Na$_5$GaSn$_2$ (space group No. 11) was studied in r²SCAN, where its average Bader volume per Na atom equals 12.6 Å^3, its average Bader volume per Ga atom equals 41.4 Å^3 and its average Bader volume per Sn atom equals 69.3 Å^3.
Within r²SCAN, Cu$_2$AuZn$_5$ (space group No. 69) is found to have an average Bader volume per Cu atom of 12.9 Å^3, an average Bader volume per Au atom of 20.3 Å^3 and an average Bader volume per Zn atom of 12.6 Å^3.
Within r²SCAN, Ba$_3$In$_2$Si$_2$ (space group No. 71) is found to have an average Bader volume per Ba atom of 31.7 Å^3, an average Bader volume per In atom of 32.0 Å^3 and an average Bader volume per Si atom of 39.6 Å^3.
Within r2SCAN+rVV10, C$_{16}$H$_{10}$BrF$_3$N$_2$O (space group No. 2) is found to have an average Bader volume per C atom of 8.5 Å^3, an average Bader volume per H atom of 6.1 Å^3, an average Bader volume per O atom of 18.5 Å^3, an average Bader volume per N atom of 21.6 Å^3, an average Bader volume per Br atom of 37.0 Å^3 and an average Bader volume per F atom of 14.8 Å^3.